DFT results

Calculations on LiCuCdSiSe4 (Pc) with HSE06 yield a calculated band gap of 2.44 eV.

Calculations on Ag13In7Ga7IO28 (P3) with r2SCANh yield a density of 7.26 g/cm³.

With r2SCAN+U+rVV10, we obtain for Li2CoO2 (lithium cobalt oxide) (P-3m1) a calculated band gap of 3.21 eV.

Calculations on SnTeO4F2 (P-42_1m) with HSEsol yield a net magnetic moment of 0.00 μB/atom.

With HSE06, we obtain for Mg2InAsTe2 (Cmc2_1) a calculated least direct gap of 2.32 eV and a calculated band gap with spin-orbit coupling of 2.12 eV.

With r2SCAN, we obtain for LiHg10Zn6RuO18 (P1) (remark: the magnetic order is undecided) a net magnetic moment of 0.08 μB/atom.

Calculations on YMo3O6 (P-1) with r2SCAN yield a shear modulus of 92 GPa and a Young's modulus of 233 GPa.

With r2SCAN+rVV10, we obtain for TiNb3S6 (titanium niobium sulfide) (Pm) a formation energy of -1.37 eV/atom.